monoclinic TmNiO₃ was studied in r2SCAN+U, where its first-neighbor distance r(Ni–O) equals 1.88 Å and its first-neighbor distance r(Tm–O) equals 2.19 Å.

Fr5Rb3F8 (R-3m) was studied in r²SCAN, where its first-neighbor distance r(Rb–F) equals 2.89 Å and its first-neighbor distance r(Fr–F) equals 2.99 Å.

Within r²SCAN, LaScP (P4/nmm, no. 129) is found to have a first-neighbor distance r(Sc–P) of 2.79 Å and a first-neighbor distance r(La–P) of 3.11 Å.

Within r²SCAN, Ca2Mg3Ga (R-3m) is found to have a Mg–Mg nearest-neighbor distance of 3.00 Å, a first-neighbor distance r(Mg–Ga) of 3.02 Å and a first-neighbor distance r(Ca–Mg) of 3.51 Å.

Within r²SCAN, Gd₂AgAl₃ (R3̄m, no. 166) is found to have a first-neighbor distance r(Ag–Al) of 2.77 Å and a first-neighbor distance r(Gd–Al) of 3.26 Å.

Within r²SCAN, Sc₃BS₆ (Cmc2₁, no. 36) is found to have a first-neighbor distance r(B–S) of 1.93 Å and a first-neighbor distance r(Sc–S) of 2.51 Å.

BaWO₂F₄ (P2/c, no. 13) was studied in r²SCAN, where its first-neighbor distance r(W–O) equals 1.73 Å, its first-neighbor distance r(W–F) equals 1.90 Å and its first-neighbor distance r(Ba–F) equals 2.60 Å.

Within r²SCAN, AuIn2 (C2/m) is found to have a first-neighbor distance r(Au–In) of 2.80 Å.